According to RPBE//r²SCAN+rVV10, the reaction EtSH → C2H5S* + H* (by C-H scission; EtSH = ethanethiol) on clean molybdenum (110) surface (1.12 nm² of surface per supercell) (remark: not checked against measurements) has a reaction energy (from the separated reactants to the adsorbed products) of -0.78 eV.
According to rev-vdW-DF2, dissociation of adsorbed SiH2F2 into adsorbed SiHF2 and an adsorbed H atom on Si-terminated MnP-type RhSi(011) (axes b < a < c) (remark: not checked against measurements) has a reaction energy (each species adsorbed separately) of -0.92 eV.
According to RPBE//r²SCAN+rVV10, the reaction Br* + H* → HBr (ligand's removal by adsorbed hydrogen; following HBr → Br* + H*) on pristine Ru(0001) surface (slab model with a 1.01 nm² lateral cell) (remark: not checked against measurements) has a reaction energy (to the separated products) of 1.97 eV, a reaction energy (to the adsorbed products, before desorption) of 2.03 eV and a desorption energy of the gaseous product of -0.06 eV.
At the optB88-vdW//rev-vdW-DF2 level, the step in which adsorbed Al(CH3)2 and adsorbed IrF6 react to give adsorbed Al(CH3)2F and adsorbed IrF5 on Al/Ir-terminated IrAl(110) (remark: this method puts whole depositions too far uphill; the surface itself rearranges) shows a reaction energy (each species adsorbed separately) of -3.07 eV.
At the r²SCAN+rVV10 level, the reaction [C4H10N]* + HfCp(NMe2)3 → NMe2* + [C4H10N]Hf(C5H5)(NMe2)2 (HfCp(NMe2)3 = (cyclopentadienyl)tris(dimethylamido)hafnium) at a full inhibitor layer of butylamine (bound by BuNH2 + OH* → C4H10N* + H2O; 4.2 per nm²), less one molecule per cell, on amorphous HfO2 with 6.7 OH per nm² (1.19 nm² cell) (remark: not checked against measurements; one patch of a glass that a learned potential made) shows a reaction energy (from the separated reactants to the separated products) of 0.31 eV.
At the r²SCAN+rVV10//rev-vdW-DF2 level, the decomposition of chemisorbed or physisorbed AlHBr to surface-bound AlBr and H on Al/Sc-terminated Al3Sc(111) (remark: this method puts whole depositions too far uphill) shows a reaction energy (each species adsorbed separately) of -0.28 eV.
According to RPBE//rev-vdW-DF2, surface decomposition of CH2* to CH* + H* on the Si termination of TiSi2(111) in the C54 phase (remark: not checked against measurements) has a reaction energy (each species adsorbed separately) of 0.08 eV.
According to RPBE//r²SCAN+rVV10, the etch step (*Ge)SiF3 → *GeF + SiF2(g) (SiF2 leaving; once the site has reacted with 2 F2; Ge in place of three of the site's Si neighbours) on Si(100)(2×1)-F, one F atop each dimer atom (periodic surface cell, 1.18 nm² in area) (remark: r2SCAN+rVV10 missed its lab check on desorption) has a reaction energy (to the separated products) of 2.09 eV and a desorption energy of the gaseous product of -0.06 eV.
According to RPBE//rev-vdW-DF2, the reaction Ni(dmap)* → Ni* + dmap* on Ni/Si-terminated NiSi(111) (dmap: 1-dimethylamino-2-propoxide) (remark: this method puts whole depositions too far uphill) has a reaction energy (each species adsorbed separately) of 0.44 eV.
According to ωB97M-V//r²SCAN+rVV10, the reaction O-H* + HfCl4 → O-HfCl3* + HCl at a full inhibitor layer of (dimethylamino)trimethylsilane (bound by SiMe3(NMe2) + H* → SiC3H9* + C2H7N; 2.7 per nm²) on OH-terminated a-WO3 (4.1 OH/nm²) as a model for tungsten native oxide (1.46 nm² of surface per supercell) (remark: not checked against measurements; one patch of a glass that a learned potential made) has a reaction energy (from the separated reactants to the separated products) of 0.81 eV.
According to RPBE//rev-vdW-DF2, the reaction Al(CH2CHCH2)Cl2* → Al(CH2CHCH2)Cl* + Cl* on Al/Ni-terminated NiAl(110) (remark: this method puts whole depositions too far uphill) has a reaction energy (each species adsorbed separately) of 0.36 eV.
At the rev-vdW-DF2//r²SCAN+rVV10 level, the reaction O-H* + SiH2I2 → O-SiHI2* + H2 on methylated amorphous SiO2 (a model of SiOCH), with 2.8 Si-CH3 and 1.4 OH per nm² (1.45 nm² cell) (remark: not checked against measurements; one patch of a glass that a learned potential made; the slab may have a lower form) shows a reaction energy (from the separated reactants to the adsorbed products) of -1.28 eV, a reaction energy (from the separated reactants to the separated products) of -1.23 eV and a desorption energy of the gaseous product of 0.04 eV.
According to RPBE//r²SCAN+rVV10, the reaction CH3* + H* → CH4(g) (recombinative desorption) at two bonded surface atoms (Ga-CH3 and As-H) on otherwise clean GaAs(111)A-2×2 (slab model with a 1.66 nm² lateral cell) (remark: not checked against measurements) has a reaction energy (to the separated products) of -0.92 eV, a reaction energy (to the adsorbed products, before desorption) of -0.84 eV and a desorption energy of the gaseous product of -0.07 eV.
According to rev-vdW-DF2//r²SCAN+rVV10, the etch step *TaCl3 + *Cl → TaCl4(g) (the Ta is an adatom, and takes Cl from the terrace) on Ta(110) with a terrace Cl coverage of 4.9 nm⁻² (periodic surface cell, 1.23 nm² in area) (remark: not checked against measurements; the open-shell product is less sure) has a reaction energy (to the separated products) of 4.35 eV and a desorption energy of the gaseous product (from its lowest adsorbed form found) of 4.15 eV.
At the RPBE//rev-vdW-DF2 level, the reaction TiNF* → TiF* + N* on N/Ti-terminated TiN(100) (remark: this method puts whole depositions too far uphill) shows a reaction energy (each species adsorbed separately) of 2.79 eV.
According to r²SCAN+rVV10//rev-vdW-DF2, the splitting of Rh(acac)2 adsorbed on Rh(111) into surface-bound Rh(CH3C(O)CHC(CH2)O)(acac) and one H adatom (acac: acetylacetonate) (remark: this method puts whole depositions too far uphill; the slab's lower magnetic state isn't used) has a reaction energy (each species adsorbed separately) of -0.53 eV.
At the r²SCAN+rVV10//rev-vdW-DF2 level, the decomposition of chemisorbed or physisorbed Hf(NH)Br2 to surface-bound Hf(NH)Br and Br on Hf/N-terminated HfN(100) (remark: this method puts whole depositions too far uphill; the program warned about an electronic state) shows a reaction energy (each species adsorbed separately) of -0.16 eV.
At the optB88-vdW//r²SCAN+rVV10 level, the reaction Ru(EtCp)2 → C14H17Ru* + H* (by C-H scission; Ru(EtCp)2 = bis(ethylcyclopentadienyl)ruthenium) at a full inhibitor layer of bis(dimethylamino)dimethylsilane (bound by SiMe2(NMe2)2 → SiC6H17N2* + ½ H2; 0.7 per nm²) on bare Co(0001) (1.47 nm² cell) (remark: not checked against measurements; no path to this product was searched; the inhibitors move aside, over an unknown barrier) shows a reaction energy (from the separated reactants to the adsorbed products) of -1.96 eV.
At the optB88-vdW//r²SCAN+rVV10 level, the reaction [C2H3O2]* + Mo(MeCp)(CO)2(NO) → [C2H3O2]Mo(MeCp)(CO)(NO)* + CO (Mo(MeCp)(CO)2(NO) = dicarbonyl(methylcyclopentadienyl)(nitrosyl)molybdenum) at a full inhibitor layer of acetic acid (bound by AcOH + OH* → C2H3O2* + H2O; 5.4 per nm²), less one molecule per cell, on a-Al2O3 (7.2 OH/nm²) (1.11 nm² of surface per supercell) (remark: not checked against measurements; one patch of a glass that a learned potential made; the reference layer relaxed to a lower form; the slab has a lower form) shows a reaction energy (from the separated reactants to the adsorbed products) of 0.19 eV and a reaction energy (from the separated reactants to the separated products) of 0.45 eV.
At the rev-vdW-DF2 level, the reaction Al(C2H5)2F* → Al(C2H5)2* + F* on Al-terminated Al3Ta(110) (remark: this method puts whole depositions too far uphill) shows a reaction energy (each species adsorbed separately) of 0.65 eV.
According to rev-vdW-DF2//r²SCAN+rVV10, the reaction N-H* + MoCl5 → N-MoCl4* + HCl at a full inhibitor layer of trichloro(propyl)silane (bound by Si(nPr)Cl3 + H* → SiC3H7Cl2* + HCl; 2.6 per nm²), less one molecule per cell, on amorphous Si3N4 with 4.3 NH2 and 4.3 NH per nm² (1.16 nm² cell) (remark: not checked against measurements; its edge-sharing tetrahedra may be unusually reactive; one patch of a glass that a learned potential made; the separated products may be too high; the slab has a lower form) has a reaction energy (from the separated reactants to the separated products) of 0.20 eV.
According to rev-vdW-DF2//r²SCAN+rVV10, the etch step (*Ge)2GeCl2 → the surface without it + GeCl2(g) (GeCl2 leaving; once the site has reacted with 1 Cl2) on Cl-terminated Si0.5Ge0.5(100)-(2×1) surface with one Cl per dimer atom (at a site where one Ge atom starts bonded to Cl at 2.14, Cl at 2.25, Ge at 2.43, Ge at 2.53 Å, 1.22 nm² cell) (remark: r2SCAN+rVV10 missed its lab check on desorption; includes the strain of a crowded layer; one random arrangement of the alloy) has a reaction energy (to the separated products) of 0.24 eV and a desorption energy of the gaseous product of 0.29 eV.
According to r²SCAN+rVV10, the reaction [C2H5O]* + Mo(NtBu)2(NMe2)2 → NMe2* + [C2H5O]Mo(NtBu)2(NMe2) (Mo(NtBu)2(NMe2)2 = bis(tert-butylimido)bis(dimethylamido)molybdenum) at a full inhibitor layer of ethanol (bound by EtOH → C2H5O* + ½ H2; 6.7 per nm²), less one molecule per cell, on bare W(110) (1.48 nm² cell) (remark: not checked against measurements; the reference layer relaxed to a lower form) has a reaction energy (from the separated reactants to the adsorbed products) of -0.07 eV.
According to optB88-vdW//rev-vdW-DF2, the reaction SiC* → C* + Si* on Si-terminated TaSi2(10-12) (remark: not checked against measurements; the surface itself rearranges) has a reaction energy (each species adsorbed separately) of 0.88 eV.
According to r²SCAN+rVV10//rev-vdW-DF2, the reaction SiH3CH3* → CH3* + SiH3* on Sc/Si-terminated ScSi(010) (axes c < a < b) (remark: not checked against measurements; the program warned about an electronic state) has a reaction energy (each species adsorbed separately) of 0.03 eV.
According to RPBE//rev-vdW-DF2, the reaction SiF3* → SiF2* + F* on Ir(111) (remark: not checked against measurements) has a reaction energy (each species adsorbed separately) of 1.20 eV.
At the optB88-vdW//rev-vdW-DF2 level, the elementary step CH4* → CH3* + H* on Si-terminated MoSi2(10-11) (hexagonal phase) (remark: not checked against measurements) shows a reaction energy (each species adsorbed separately) of -0.26 eV.
According to rev-vdW-DF2//r²SCAN+rVV10, the reaction H* + H* → H2(g) (recombinative desorption) at the two atoms of one dimer (Ge-H and Ge-H) on hydrogen-covered germanium (001)-2×1 surface with its in-plane lattice parameter changed by −1.5% (slab model with a 2.48 nm² lateral cell) (remark: not checked against measurements) has a reaction energy (to the separated products) of 0.96 eV, a reaction energy (to the adsorbed products, before desorption) of 0.90 eV and a desorption energy of the gaseous product of 0.06 eV.
According to rev-vdW-DF2 on r²SCAN+rVV10 geometries, the reaction Nb-O + H2O → Nb-OH + H-O of one molecule with one Nb-O bond in glassy Nb2O5 (single reaction site picked for a low TS: breaking bond 1.88 Å, first shell of attacked Nb 5 O, first shell of leaving O 2 Nb, angle at leaving atom 99°) (remark: the same calculation in r2SCAN+rVV10 missed its lab check on reaction energies; a learned potential made the glass; other bonds change too; the search is unsure in glasses with a metal; the molecule splits at another bond first; the attacked bond doesn't fully break) has a reaction energy (from the free gas and the empty glass, negative if favourable) of -1.11 eV.
According to r²SCAN+rVV10//rev-vdW-DF2, CH2NH(a) → CH2(a) + NH(a) at the Si-terminated Mo5Si3(110) surface (remark: not checked against measurements) has a reaction energy (each species adsorbed separately) of -0.55 eV.
At the r²SCAN+rVV10//rev-vdW-DF2 level, SiF2CH3* dissociation to SiFCH3* + F* over the Ru/Si-terminated CsCl-type RuSi(110) slab (remark: not checked against measurements) shows a reaction energy (each species adsorbed separately) of 0.71 eV.
According to RPBE//rev-vdW-DF2, F atom transfer from adsorbed SiHF to the Si-terminated Mo3Si(110) surface, leaving SiH* (remark: not checked against measurements) has a reaction energy (each species adsorbed separately) of 0.13 eV.